Simulation summary

Co2 La1(11-20) slab in P6/mmm, hexagonal, thickness t = 5.8 Å | HSE06 hybrid DFT (remark: doubtful: the cells may be in different spin or electronic states, so their differences needn't come from the stated change) | magnetic moment: 0.96 μB/atom
ErH3O3 in P63/m | optPBE-vdW (remark: not the ground state) | magnetic moment: 0.43 μB/atom
beta-Co(111) slab, thickness t = 10.0 Å | PBEsol+SOC | magnetic moment: 1.65 μB/atom
Mn2Al3Ga3 in C222 | optB86b-vdW | magnetic moment: 0.49 μB/atom